Computed values

| crystal | symmetry | case | functional | result |
|---|---|---|---|---|
| sodium cadmium fluoride NaCdF3 | R3c, rhombohedral | -1% uniaxial strain along [11-20] | DFT (LDA) | computed minimum vertical band gap 3.179 eV |
| Ru-Co-Ni compound Ru3Co4Ni | Pm, monoclinic | - | DFT-PBEsol | DOS within ~0.2 eV of E_F 1.365 states/eV per atom; degree of spin polarisation around E_F -19.60 %; maximum local spin moment 1.435 Bohr magnetons |
| hafnium titanium nitride HfTi4N5 | Immm, orthorhombic | -0.5% uniaxial strain along [010] | PET-OMat-S (machine-learned potential) | strain energy per atom 0.400 meV/atom; longitudinal stress in uniaxial tension (+) or compression (−) -2.495 GPa |
| zinc tin arsenide (ZnSnAs2) | Pmm2, orthorhombic | - | PET-OMAD-S (machine-learned potential) | ΔE vs. I-42d order 0.357 meV/atom |
| Cs3TeO3F3 | R3, rhombohedral | - | DFT-r2SCAN | volume 21.6 Å³ per atom |
| CdLa2MnO6 | R-3 | on the lattice of MgLa2MnO6 | r²SCAN+rVV10 | maximum local spin moment 2.532 Bohr magnetons; m_L (most magnetic element) -0.020 Bohr magnetons |
| CrRh | Pmma | - | PBEsol+DMFT | computed band-gap energy 0.00 eV |
| platinum phosphide PtP | R-3m, rhombohedral | -3% biaxial strain in the (0001) plane | PET-MAD-S 1.6 (machine-learned potential) | strain energy per atom 16.52 meV/atom; mean biaxial stress (tension positive) -4.573 GPa |
| Mg4SSe2Te | I-42m, tetragonal | - | DFT-HSE06 | computed band-gap energy 3.38 eV |
| cesium auride (CsAu) | Pm-3m, cubic | - | DFT-PBEsol | electron band mass 0.22 m_e |
| magnesium zinc tin oxide MgZnSnO4 | Cm, monoclinic | - | DFT-PBEsol | formation energy -1.92 eV per atom |
| C10H8N2S | P-1, triclinic | at 3 GPa | DFT (LDA) | hole conductivity effective mass (directional harmonic mean) 2.777 m_e |